RbLiSi2O5 in P21, monoclinic | evGW0 | calculated electronic band gap: 8.73 eV
K2TiP2 in Ibam, orthorhombic | PBE | ρ: 2.10 g/cm^3 | energy relative to the most stable decomposition products: -13 meV atom⁻¹ | cohesive energy (E_coh): 3.48 eV per atom